Computed values

When an O atom (bonded to 2 In and 2 Zn; 3.32 Å from the defect) at an O vacancy (charge 0; the missing O was bonded to 2 In and 1 Zn; nearest metals In at 1.6 Å, In at 1.7 Å, Zn at 2.2 Å, Ga at 3.2 Å and Zn at 3.3 Å) in amorphous InGaZnO4 of low density (5.24 g/cm³) is calculated with r2SCAN (remark: not checked against measurements; a learned potential made the glass; with the core hole its sign may differ), the initial-state contribution to the O 1s binding energy shift from the average over O atoms in the defect-free film is -0.14 eV and the initial-state O 1s core-level binding energy shift relative to the same atom in the defect-free structure is -0.04 eV. When an O atom (bonded to 3 In; 3.35 Å from the defect) at interstitial H (charge +1; as a hydroxyl; nearest metals In at 2.6 Å, In at 2.7 Å, In at 2.7 Å, Ga at 2.9 Å and In at 3.0 Å) in amorphous In-Ga-Zn-O (In:Ga:Zn = 10:1:1) is calculated with r2SCAN (remark: not checked against measurements; a learned potential made the glass; without the cell's charged background, about 0.2 eV higher per unit of positive charge; with the core hole its sign may differ), the initial-state contribution to the O 1s binding energy shift from the average over O atoms in the defect-free film is -0.31 eV and the initial-state O 1s core-level binding energy shift relative to the same atom in the defect-free structure is 0.06 eV. We ran r2SCAN on an O atom (bonded to 1 In, 1 Ga and 1 Zn; 3.17 Å from the defect) at an O vacancy (charge +2; the missing O was bonded to 3 In and 1 Zn; nearest metals In at 2.4 Å, In at 2.5 Å, In at 2.6 Å, Zn at 2.8 Å and In at 3.5 Å) in amorphous In-Ga-Zn oxide (In:Ga:Zn = 3:1:2) (remark: not checked against measurements; a learned potential made the glass; without the cell's charged background, about 0.2 eV higher per unit of positive charge; with the core hole its sign may differ) and found that its initial-state contribution to the O 1s binding energy shift from the average over O atoms in the defect-free film is 0.17 eV and its initial-state O 1s core-level binding energy shift relative to the same atom in the defect-free structure is 0.16 eV. We ran r2SCAN on an O atom (bonded to 1 Ga and 2 Zn; 3.67 Å from the defect) at an O vacancy (charge 0; the missing O was bonded to 2 In and 2 Zn; nearest metals Zn at 1.7 Å, Zn at 1.8 Å, In at 2.4 Å, In at 2.7 Å and Zn at 2.7 Å) in amorphous In-Ga-Zn-O (In:Ga:Zn = 5:1:3) (remark: not checked against measurements; a learned potential made the glass; with the core hole its sign may differ) and found that its initial-state contribution to the O 1s binding energy shift from the average over O atoms in the defect-free film is -0.65 eV and its initial-state O 1s core-level binding energy shift relative to the same atom in the defect-free structure is -0.03 eV. When an O atom (bonded to 3 In and 1 Ga; 3.33 Å from the defect) at an O vacancy holding one H (charge +1; as H on metal; the missing O was bonded to 3 In and 1 Ga; nearest metals In at 1.9 Å, In at 2.2 Å, In at 2.6 Å, Ga at 2.7 Å and In at 3.8 Å) in amorphous In-Ga-Zn-O (In:Ga:Zn = 3:2:1) is calculated with r2SCAN (remark: not checked against measurements; a learned potential made the glass; without the cell's charged background, about 0.2 eV higher per unit of positive charge; with the core hole its sign may differ), the initial-state contribution to the O 1s binding energy shift from the average over O atoms in the defect-free film is 0.19 eV and the initial-state O 1s core-level binding energy shift relative to the same atom in the defect-free structure is -0.23 eV. We ran r2SCAN on an O atom (bonded to 2 In and 2 Zn; 3.04 Å from the defect) at an O vacancy (charge 0; the missing O was bonded to 3 In and 1 Zn; nearest metals In at 1.5 Å, Zn at 1.8 Å, In at 2.3 Å, In at 2.9 Å and Zn at 3.3 Å) in amorphous In-Ga-Zn-O (In:Ga:Zn = 5:1:6) (remark: not checked against measurements; a learned potential made the glass; with the core hole its sign may differ) and found that its initial-state contribution to the O 1s binding energy shift from the average over O atoms in the defect-free film is 0.32 eV and its initial-state O 1s core-level binding energy shift relative to the same atom in the defect-free structure is 0.16 eV. When an O atom (bonded to 3 In and 1 Ga; 3.94 Å from the defect) (the higher in shift of 2 such) at an O vacancy holding two H (charge +2; as one H on metal and a hydroxyl; the missing O was bonded to 4 In; nearest metals In at 2.1 Å, In at 2.3 Å, In at 2.6 Å, In at 2.6 Å and In at 3.3 Å) in amorphous In-Ga-Zn oxide (In:Ga:Zn = 4:2:3) is calculated with r2SCAN (remark: not checked against measurements; a learned potential made the glass; without the cell's charged background, about 0.2 eV higher per unit of positive charge; with the core hole its sign may differ), the initial-state contribution to the O 1s binding energy shift from the average over O atoms in the defect-free film is 0.54 eV and the initial-state O 1s core-level binding energy shift relative to the same atom in the defect-free structure is 0.06 eV. When an O atom (bonded to 2 In and 2 Ga; to 2 In and 1 Ga without the defect; 2.37 Å from the defect) at interstitial H (charge -1; as H on metal; nearest metals In at 1.8 Å, In at 1.9 Å, Ga at 2.8 Å, Ga at 3.0 Å and Ga at 3.7 Å) in amorphous In-Ga oxide (In:Ga = 3:1) is calculated with r2SCAN (remark: not checked against measurements; a learned potential made the glass; usually not the lowest form at this charge; without the cell's charged background, about 0.2 eV higher per unit of positive charge; with the core hole its sign may differ), the initial-state contribution to the O 1s binding energy shift from the average over O atoms in the defect-free film is -0.53 eV and the initial-state O 1s core-level binding energy shift relative to the same atom in the defect-free structure is -0.07 eV. When an O atom (neighbours Zn at 2.02 Å (which has 3 O), Zn at 2.03 Å (5 O), In at 2.06 Å (5 O), In at 2.15 Å (5 O); 2.67 Å from the defect) at an O vacancy (charge 0; the missing O was bonded to 3 In and 1 Zn; nearest metals Zn at 1.8 Å, In at 2.0 Å, In at 2.5 Å, In at 2.7 Å and Zn at 2.8 Å) in a-InZnO (In:Zn = 1:1) is calculated with r2SCAN (remark: not checked against measurements; a learned potential made the glass; with the core hole its sign may differ), the initial-state contribution to the O 1s binding energy shift from the average over O atoms in the defect-free film is 0.17 eV and the initial-state O 1s core-level binding energy shift relative to the same atom in the defect-free structure is 0.38 eV. We ran r2SCAN on an O atom (bonded to 2 In and 1 Ga; to 3 In and 1 Ga without the defect; 2.72 Å from the defect) at interstitial H (charge -1; as H on metal; nearest metals In at 1.7 Å, In at 2.1 Å, In at 3.1 Å, In at 3.5 Å and Ga at 4.0 Å) in amorphous In-Ga-Zn-O (In:Ga:Zn = 3:1:1) (remark: not checked against measurements; a learned potential made the glass; usually not the lowest form at this charge; includes a lasting rearrangement of the glass; without the cell's charged background, about 0.2 eV higher per unit of positive charge; with the core hole its sign may differ) and found that its initial-state contribution to the O 1s binding energy shift from the average over O atoms in the defect-free film is 0.20 eV and its initial-state O 1s core-level binding energy shift relative to the same atom in the defect-free structure is -0.10 eV. We ran r2SCAN on an O atom (bonded to 1 In and 3 Zn; 2.28 Å from the defect) at interstitial H (charge +1; as a hydroxyl; nearest metals In at 2.5 Å, Zn at 2.5 Å, Zn at 2.5 Å, Zn at 2.7 Å and In at 2.8 Å) in amorphous In-Ga-Zn-O (In:Ga:Zn = 1:1:4) (remark: not checked against measurements; a learned potential made the glass; includes a lasting rearrangement of the glass; without the cell's charged background, about 0.2 eV higher per unit of positive charge; with the core hole its sign may differ) and found that its initial-state contribution to the O 1s binding energy shift from the average over O atoms in the defect-free film is -0.30 eV and its initial-state O 1s core-level binding energy shift relative to the same atom in the defect-free structure is -0.02 eV.